Cu (Fm3̄m, #225), pair of substitutional zirconium (replacing copper) and interstitial oxygen atoms, 108-site supercell, pair separation 4.14 Å, 1 common host neighbor, O coordinated by 6 Cu
functional: DFT (r2SCAN)
excess relaxation volume of the pair over the two separated defects combined: 0.3 Å3
max. displacement of a matrix atom: 0.24 angstrom
Zr Bader charge: 1.51 e
nearest Zr–Cu separation: 2.58 angstrom
distance of the zirconium atom from its nominal lattice position: 0.04 angstrom
O Bader charge: -1.15 e

Al (Fm3̄m, #225), pair of substitutional titanium (replacing aluminum) and interstitial nitrogen atoms, supercell of 108 sites, pair distance 1.92 Å, 3 shared host neighbours, N with 3 neighbouring Al
functional: DFT (r2SCAN)
excess relaxation volume of the pair over the two separated defects combined: 1.2 Å3
max. displacement of a matrix atom: 0.17 angstrom
Ti Bader charge: 1.14 e
nearest Ti–Al separation: 2.81 angstrom
distance of the titanium atom from its nominal lattice position: 0.04 angstrom
N Bader charge: -2.26 e